crystal  space group  case  method  remark  result  expt.
triclinic Cd5CuZnSTe6  P1, triclinic  intermediate defect pair  r2SCAN  doubtful  energy change ΔE on forming the pair from isolated defects -0.128 eV  -
tetragonal ThNI  P4/nmm, tetragonal  2D sheet, 1-layer slab  HSE06+D3(BJ)  -  conduction band minimum below the vacuum level 2.72 eV  -
Hf4NiGe4  C2/m  -  PBEsol  -  density of states within about 0.4 eV of the Fermi energy 0.442 states/eV per atom  -
hexagonal Be2Hf  P6/mmm, hexagonal  -  r2SCAN  -  length of lattice vector a 3.780 Å; unit-cell parameter c 3.163 Å  a = 3.788, c = 3.168 Å (AlB2 type)